Calculated properties

- Ba2Sr2P2O [I4/mmm, no. 139], (100) surface plane, thickness t = 4.8 Å: sX-LDA (remark: doubtful: it includes the strain energy of another functional's geometry) surface energy σ 0.65 J m-2